Calculated properties

Formula; Case; Method; Remark; Result
non-crystalline In–Ga–Zn oxide with [In]:[Ga]:[Zn] = 2:3:1; O atom (bonded to 1 In and 2 Ga at 1.84 to 2.08 Å), quenched structure 5, no defects; r²SCAN with semicore states; "such values missed their lab check; a learned potential made the glass"; quadrupole coupling C_Q of ¹⁷O 3.06 MHz
amorphous InGaO_x (In/Ga = 2/1); "O atom (bonded to 4 In; to 4 In and 1 Ga without the defect; 2.57 Å from the defect) at an O vacancy holding two H (charge 0; as two H on metals; the missing O was bonded to 1 In and 2 Ga; nearest metals Ga at 2.0 Å, Ga at 2.1 Å, In at 2.4 Å, In at 2.9 Å and Ga at 3.6 Å)"; HSE06 on r²SCAN geometries; "such values missed their lab check; a learned potential made the glass"; quadrupole coupling C_Q of ¹⁷O 1.70 MHz
amorphous InGaO_x (In/Ga = 1/5); "O atom (bonded to 1 In and 2 Ga; 2.78 Å from the defect) at an O vacancy (charge +2; the missing O was bonded to 3 Ga; nearest metals Ga at 1.7 Å, Ga at 2.1 Å, Ga at 2.2 Å, Ga at 2.5 Å and Ga at 3.3 Å)"; r²SCAN; "such values missed their lab check; a learned potential made the glass"; "quadrupole coupling C_Q of ¹⁷O 5.30 MHz; field-gradient asymmetry η 0.52"
non-crystalline In–Ga–Zn oxide with [In]:[Ga]:[Zn] = 3:2:1; "O atom (bonded to 2 In and 2 Ga; 2.68 Å from the defect) at an O vacancy holding one H (charge +1; as H on metal; the missing O was bonded to 1 In, 2 Ga and 1 Zn; nearest metals Ga at 1.9 Å, In at 2.4 Å, Zn at 2.5 Å, Ga at 2.6 Å and Ga at 3.5 Å)"; r²SCAN; "such values missed their lab check; a learned potential made the glass"; "quadrupole coupling C_Q of ¹⁷O 3.25 MHz; field-gradient asymmetry η 0.53"
amorphous In-Zn oxide (In:Zn = 2:1); O atom (bonded to 2 In and 2 Zn at 1.96 to 2.28 Å), defect-free, quenched sample 6; r²SCAN with semicore states; "such values missed their lab check; a learned potential made the glass"; quadrupole coupling C_Q of ¹⁷O 4.06 MHz
amorphous Ga-Zn oxide (Ga:Zn = 2:1); "O atom (bonded to 2 Ga and 1 Zn; 3.69 Å from the defect) at interstitial H (charge -1; as H on metal; nearest metals Ga at 1.6 Å, Zn at 1.8 Å, Zn at 3.0 Å, Ga at 3.4 Å and Ga at 3.4 Å)"; LAK on r²SCAN geometries; "such values missed their lab check; a learned potential made the glass; usually not the lowest form at this charge"; quadrupole coupling C_Q of ¹⁷O 4.91 MHz